Computed values

compound, symmetry, system, theory, remark, specific surface energy [J m⁻²]
TaPd2, I4/mmm, "(001) surface, 16.7 Å film", DFT (LDA), doubtful: it includes the strain energy of another functional's geometry, 2.50